Task: estimate the HSE06 hybrid DFT result for O-site N (site 1 of 6) in CoI₂O₆ (P2₁) (1 in 24).
Answer: substitution energy 4.46 eV

Q: What does r2SCAN meta-GGA give for Si-site As (next to 1 Mo, 5 Si and 4 W) in hafnium tungsten molybdenum silicide HfW₂MoSi₈ (Fmmm) (1 in 16)?
A: The substitution energy is 0.66 eV.

Q: What does PET-OMat-S (machine-learned potential) give for Mg-site Li in CaMg₂Au₂ intermetallic (I4/mmm) (1 in 10)?
A: The substitution energy is 0.05 eV.

Q: What does PET-OMat-S (machine-learned potential) give for Rb-site Cs in rubidium lithium aluminum hydride Rb₂LiAlH₆ (Fm3̄m) (1 in 8)?
A: The substitution energy is 0.17 eV.

Q: What does r2SCAN meta-GGA give for Zn-site Al (site 2 of 2) in cadmium zinc oxide CdZnO₂ (P2) (1 in 6)?
A: The substitution energy is -3.86 eV.

Task: estimate the GGA-PBEsol result for Mg-site Na (site 1 of 2) in Ge₃In₂Mg₃N₈ (P4̄) (1 in 6).
Answer: substitution energy 3.11 eV

Q: What does r2SCAN+rVV10 give for C-site P (site 1 of 2) in tantalum niobium carbide TaNb₂C₃ (C2/m) (1 in 18)?
A: The substitution energy is 1.69 eV.

Q: What does GGA-PBEsol give for Ti-site Pt (site 1 of 2) in C₅MoSi₂Ti₂ (P3m1) (1 in 8)?
A: The substitution energy is 1.99 eV.

Task: estimate the r2SCAN+SOC result for As substituting for N (next to 2 Nb and 3 Ta) in TaNbN2 (P321) (1 in 18) (remark: doubtful: it includes the strain energy of another functional's geometry).
Answer: substitution energy 5.78 eV

Task: estimate the r2SCAN meta-GGA result for O-site S in Cl₂CrH₄O₂ (C2/m) (1 in 6) (remark: not the ground state; doubtful: the cell's symmetry or starting geometry may have kept it from a lower structure).
Answer: substitution energy 3.27 eV

Task: estimate the HSE06 hybrid DFT result for Cu-site Pd in stannite Cu₂HgSiTe₄ (I4̄2m) (1 in 8) (remark: doubtful: it includes the strain energy of another functional's geometry).
Answer: substitution energy 0.51 eV

Q: What does GGA-PBEsol give for Cr substituting for Si in SiO2 (P6322) (1 in 12)?
A: The substitution energy is 4.05 eV.

Q: What does GGA-PBEsol give for Al-site Cr (6-fold site) in sillimanite (Al₂O₅Si) (Pnma) (1 in 8)?
A: The substitution energy is 3.07 eV.

Task: estimate the HSE06 hybrid DFT result for Mg substituting for Cr (4-fold site) in Ca2Cr2O5 (Cm) (1 in 8) (remark: not the ground state).
Answer: substitution energy -1.56 eV

Task: estimate the OFR2 result for Ta-site Fe in tantalum silicide TaSi₂ (P3₂12) (1 in 9) (remark: doubtful: it includes the strain energy of another functional's geometry).
Answer: substitution energy 1.82 eV

Task: estimate the HSE06+D3(BJ) result for S-site F (site 1 of 3) in MoS₃SeTa (Cm) (1 in 18) (remark: doubtful: it includes the strain energy of another functional's geometry).
Answer: substitution energy -1.55 eV

Task: estimate the HSE06+D3(BJ) result for Sb-site Cd in SSb₂Te₂ (R3̄m) (1 in 14) (remark: doubtful: it includes the strain energy of another functional's geometry).
Answer: substitution energy -0.19 eV

Task: estimate the HSE06 hybrid DFT result for C-site Ge in CGaTi₂ MAX phase (P6₃/mmc) (1 in 8).
Answer: substitution energy 4.46 eV

Q: What does GGA-PBEsol give for Zn-site In (site 2 of 2) in lanthanum zinc silicide La₄Zn₃Si₅ (P6̄m2) (1 in 9) (remark: doubtful)?
A: The substitution energy is 0.31 eV.

Task: estimate the mBEEF result for N-site P in AsNV₃ (Cmcm) (1 in 6) (remark: doubtful: it includes the strain energy of another functional's geometry).
Answer: substitution energy 2.77 eV

Task: estimate the GGA-PBEsol result for Nb-site Ir in palmierite-type Ba₃Nb₂O₈ (R3̄m) (1 in 4).
Answer: substitution energy 9.07 eV

Task: estimate the PET-OMat-S (machine-learned potential) result for Co-site Ni (12-fold site) in yttrium cobalt silicide YCo₉Si₂ (I4₁/amd) (1 in 18).
Answer: substitution energy -0.24 eV

Task: estimate the PET-OMAD-S (machine-learned potential) result for Ge-site Be in Cu₂GeTe₃ (Cm) (1 in 5).
Answer: substitution energy -0.42 eV

Task: estimate the GGA-PBEsol result for La-site Y (20-fold site) in La₃Pt₈Ni intermetallic (R3̄m) (1 in 12).
Answer: substitution energy 0.43 eV

Q: What does SevenNet-l3i5 (machine-learned potential) give for F-site Cl (4-fold site) in sodium scandium silver fluoride Na₂ScAgF₆ (R3) (1 in 24)?
A: The substitution energy is 2.34 eV.

Q: What does SevenNet-0 (machine-learned potential) give for N-site B (site 2 of 4) in tantalum niobium nitride TaNb₇N₄ (P3m1) (1 in 16)?
A: The substitution energy is 0.76 eV.

Task: estimate the r2SCAN meta-GGA result for Zr substituting for Nb (site 3 of 3) in CaNb3O8 (P1) (1 in 9).
Answer: substitution energy -2.96 eV

Q: What does r2SCAN+SOC give for Al substituting for Zn in Be2ZnTe3 (Cc) (1 in 6) (remark: doubtful: it includes the strain energy of another functional's geometry)?
A: The substitution energy is 1.71 eV.

Q: What does MS-PBEl give for Au substituting for Ag (site 2 of 3) in Pd3Ag5 (Cmmm) (1 in 20) (remark: doubtful: it includes the strain energy of another functional's geometry)?
A: The substitution energy is -0.20 eV.

Q: What does r2SCAN-L give for Sb-site Te (site 3 of 3) in Al₈As₅Sb₃ (P1) (1 in 6) (remark: doubtful: it includes the strain energy of another functional's geometry)?
A: The substitution energy is 0.59 eV.

Task: estimate the PET-MAD-S 1.6 (machine-learned potential) result for substitutional Li in rhombohedral Sb (R3̄m) (1 in 32).
Answer: substitution energy -0.16 eV

Q: What does BEEF-vdW give for Si substituting for Mg (4-fold site) in Mg2Mo3O8 (P63mc) (1 in 4) (remark: doubtful: this method may have relaxed the cell to another structure than the given one)?
A: The substitution energy is 1.19 eV.